TiO2 in its anatase form ((112)-oriented film under +2% biaxial strain, space group C2/c) was studied in PBEsol (remark: not checked against measurements), where its strain energy relative to the stress-free cell equals 19.0 meV per formula unit and its mean in-plane stress (positive if tensile) equals 4.5 GPa. Within r²SCAN+rVV10, TiO2 in its anatase form (coherent (001) epitaxy on CaRuO3, no misfit relaxation, film symmetry I41/amd) (remark: not checked against measurements) is found to have a strain energy relative to the stress-free cell of 8.1 meV per formula unit, a mean in-plane stress (positive if tensile) of 3.4 GPa and an imposed biaxial strain (positive if tensile) of 1.10 %. Within LDA, TiO2:Ga (rutile, 2 Ga_Ti + 1 V_O in 8 f.u.) ((110) film, biaxial strain ε = -2%, minimum-energy configuration among those sampled, Cm space group) (remark: not checked against measurements; for one orientation of the dopants) is found to have a strain energy relative to the stress-free cell of 42.1 meV per formula unit and a mean in-plane stress (positive if tensile) of -11.3 GPa. Within LDA, perovskite KNbO3 ((001) film at -2% biaxial strain, space group P4mm) (remark: not checked against measurements) is found to have a strain energy relative to the stress-free cell of 42.2 meV per formula unit and a mean in-plane stress (positive if tensile) of -6.6 GPa. Ba-substituted perovskite SrTiO3 (3 Ba on Sr sites per 4 formula units) (lowest arrangement found, (111) film clamped to the lattice of SrRuO3, space group Pm) was studied in LDA (remark: not checked against measurements; for one orientation of the dopants), where its strain energy relative to the stress-free cell equals 32.8 meV per formula unit, its mean in-plane stress (positive if tensile) equals -6.1 GPa and its imposed biaxial strain (positive if tensile) equals -1.54 %. a rutile cell of 8 TiO2 formula units with substitution of 1 Al for Ti and 1 F for O (lowest-energy configuration found, (110) film epitaxially strained to IrO2, space group Cm) was studied in LDA (remark: not checked against measurements), where its strain energy relative to the stress-free cell equals 159.1 meV per formula unit, its mean in-plane stress (positive if tensile) equals 9.0 GPa, its strain imposed on the film's plane through the basal lattice constant (positive if tensile) equals -2.15 % and its strain imposed on the film's plane through lattice constant c (positive if tensile) equals 7.73 %. TiO2 in the rutile structure with Si occupying 1 of the Ti sites in 8 formula units (Cm phase under (110) epitaxial strain to match IrO2) was studied in PBEsol (remark: not checked against measurements; for one orientation of the dopants), where its strain energy relative to the stress-free cell equals 186.5 meV per formula unit, its mean in-plane stress (positive if tensile) equals 9.2 GPa, its strain imposed on the film's plane through the basal lattice constant (positive if tensile) equals -1.72 % and its strain imposed on the film's plane through lattice constant c (positive if tensile) equals 8.28 %. Within LDA, TiO2 in the rutile structure with Hf occupying 1 of the Ti sites in 8 formula units ((001) epitaxial film at a biaxial misfit strain of +2%, C2 phase) (remark: not checked against measurements) is found to have a strain energy relative to the stress-free cell of 28.0 meV per formula unit and a mean in-plane stress (positive if tensile) of 6.7 GPa. Within PBEsol, Ca-substituted perovskite SrTiO3 (4 Ca on Sr sites per 8 formula units) (one quasi-random supercell, (111)-oriented film, 0% epitaxial strain, P1 symmetry) (remark: not checked against measurements; the perovskite cell's tilts and polarity may come from its cation order) is found to have a strain energy relative to the stress-free cell of 3.1 meV per formula unit. a rutile cell of 8 TiO2 formula units with substitution of 1 Al for Ti and 1 F for O (most stable candidate in the search, (110) layer of P1 symmetry locked in plane to the SnO2 lattice) was studied in LDA (remark: not checked against measurements), where its strain energy relative to the stress-free cell equals 346.0 meV per formula unit, its mean in-plane stress (positive if tensile) equals 19.0 GPa, its strain imposed on the film's plane through the basal lattice constant (positive if tensile) equals 4.13 % and its strain imposed on the film's plane through lattice constant c (positive if tensile) equals 9.52 %. Within r²SCAN+rVV10, perovskite-structured BaZrO3 ((110) film, -2% epitaxial strain, Imma phase) (remark: not checked against measurements) is found to have a strain energy relative to the stress-free cell of 57.2 meV per formula unit and a mean in-plane stress (positive if tensile) of -6.4 GPa. Within PBEsol, (Al, Ta) co-doped rutile TiO2 with 1 Al and 1 Ta on Ti sites in 8 formula units (most stable candidate in the search, (101) layer of P1 symmetry locked in plane to the RuO2 lattice) (remark: not checked against measurements; for one orientation of the dopants) is found to have a strain energy relative to the stress-free cell of 18.0 meV per formula unit, a mean in-plane stress (positive if tensile) of -5.4 GPa, a strain imposed on the film's plane through the basal lattice constant (positive if tensile) of -2.75 % and a strain imposed on the film's plane through lattice constant c (positive if tensile) of 4.90 %. perovskite-structured LaScO3 ((001)-oriented film under -3% biaxial strain, space group P21/m) was studied in LDA (remark: not checked against measurements), where its strain energy relative to the stress-free cell equals 113.9 meV per formula unit and its mean in-plane stress (positive if tensile) equals -10.0 GPa. rutile TiO2 with 1 Al for Ti and 1 interstitial H in 8 formula units (lowest arrangement found, (110) film clamped to the lattice of MoO2, space group P1) was studied in LDA (remark: not checked against measurements), where its strain energy relative to the stress-free cell equals 163.2 meV per formula unit, its mean in-plane stress (positive if tensile) equals -5.1 GPa, its strain imposed on the film's plane through the basal lattice constant (positive if tensile) equals 6.06 % and its strain imposed on the film's plane through lattice constant c (positive if tensile) equals -5.34 %. Ruddlesden-Popper Sr3Ti2O7 ((001) film clamped to the lattice of SrRuO3, space group I4/mmm) was studied in r²SCAN+rVV10 (remark: not checked against measurements), where its strain energy relative to the stress-free cell equals 7.4 meV per formula unit, its mean in-plane stress (positive if tensile) equals 1.5 GPa and its imposed biaxial strain (positive if tensile) equals 0.49 %. Within r²SCAN+rVV10, TiO2 in the rutile structure with Ge occupying 1 of the Ti sites in 8 formula units ((110)-oriented film under -2% biaxial strain, space group C2/m) (remark: not checked against measurements; for one orientation of the dopants) is found to have a strain energy relative to the stress-free cell of 48.7 meV per formula unit and a mean in-plane stress (positive if tensile) of -13.0 GPa. perovskite-structured SrTiO3 ((110) film clamped to the lattice of LaNiO3, space group Imm2) was studied in r²SCAN+rVV10 (remark: not checked against measurements), where its strain energy relative to the stress-free cell equals 72.6 meV per formula unit, its mean in-plane stress (positive if tensile) equals -9.0 GPa and its imposed biaxial strain (positive if tensile) equals -2.35 %. RP-structured Ba3Ti2O7 ((001) film at +2% biaxial strain, space group Fmm2) was studied in LDA (remark: not checked against measurements), where its strain energy relative to the stress-free cell equals 78.0 meV per formula unit and its mean in-plane stress (positive if tensile) equals 3.5 GPa. Within r²SCAN+rVV10, RP-structured Sr4Ti3O10 ((001) film clamped to the lattice of SrMoO3, space group Aea2) (remark: not checked against measurements; its symmetry isn't settled) is found to have a strain energy relative to the stress-free cell of 116.0 meV per formula unit, a mean in-plane stress (positive if tensile) of 4.4 GPa and an imposed biaxial strain (positive if tensile) of 1.74 %. perovskite SrHfO3 ((001) film at -2% biaxial strain, space group P21/m) was studied in LDA (remark: not checked against measurements), where its strain energy relative to the stress-free cell equals 56.6 meV per formula unit and its mean in-plane stress (positive if tensile) equals -7.0 GPa. TiO2:Al (rutile, 2 Al_Ti + 1 V_O in 16 f.u.) ((001) film, biaxial strain ε = -2%, minimum-energy configuration among those sampled, Cm space group) was studied in PBEsol (remark: not checked against measurements; the rutile cell can't hold a distortion that may lower it), where its strain energy relative to the stress-free cell equals 24.7 meV per formula unit and its mean in-plane stress (positive if tensile) equals -6.6 GPa. TiO2:Al (rutile, 2 Al_Ti + 1 V_O in 8 f.u.) (most stable configuration found, (101)-oriented film, -2% in-plane biaxial strain, P1 symmetry) was studied in PBEsol (remark: not checked against measurements), where its strain energy relative to the stress-free cell equals 25.1 meV per formula unit and its mean in-plane stress (positive if tensile) equals -6.8 GPa. Within LDA, RP-structured Sr3Zr2O7 ((001) film at 0% biaxial strain, space group Cmc21) (remark: not checked against measurements) is found to have a strain energy relative to the stress-free cell of 0.2 meV per formula unit and a mean in-plane stress (positive if tensile) of 0.0 GPa. perovskite-structured SrZrO3 (coherent (110) layer, biaxial misfit strain um = -2%, Pnma phase) was studied in PBEsol (remark: not checked against measurements), where its strain energy relative to the stress-free cell equals 39.0 meV per formula unit and its mean in-plane stress (positive if tensile) equals -5.4 GPa.